DFT results

Boltzmann equation in PET-MAD (on a structure that the potential relaxed and DFT didn't) run on K4CdP2 (R-3m), temperature: 300 finished: cutoff MFP giving half of the total lattice thermal conductivity at 300 K by the BTE with a machine-learned force field = 15.7 nm